DFT-HSE06 run on emplectite CuBiS2 finished: computed minimum vertical band gap = 1.477 eV; vs measured: band gap 1.65 eV
HSE03 run on Sn2CuIn [P4/mmm, no. 123] finished: computed energy gap = 0.00 eV